| Formula | Method | Remark | log₁₀ of the desorption rate coefficient in s⁻¹ at 200 °C | log₁₀ of the desorption rate coefficient in s⁻¹ at 300 °C | log₁₀ of the desorption rate coefficient in s⁻¹ at 400 °C |
|---|---|---|---|---|---|
| CH$_{2}$CHC(O)CHCHCCH adsorbed on the Mo(110) surface | detailed balance with unit sticking on optB88-vdW//rev-vdW-DF2 | the same calculation in rev-vdW-DF2 missed its lab check on binding energies | -52.8 | -39.8 | -30.7 |
| cyclo[CH2CH2CH2CH2CH2CH2] adsorbed on Ru(10-11) | detailed balance with unit sticking on rev-vdW-DF2 | this method missed its lab check on binding energies | 7.7 | 9.0 | 9.9 |